PBEsol predicts that Pd1 Pt4 Ru1 (P4/mmm) has an energy of formation of -0.03 eV/atom.
PBEsol gives B1 La2 Pd6 (P-3m1) an energy of formation of -0.70 eV/atom.
HSE06 gives Pt3 S4 Te2 (C2/m) (remark: doubtful: it includes the strain energy of another functional's geometry) an energy of formation of -0.39 eV/atom.
PET-MAD-S 1.6 (machine-learned potential) gives Ca1 Sc1 Se2 (P4/nmm) an energy of formation of -2.01 eV/atom.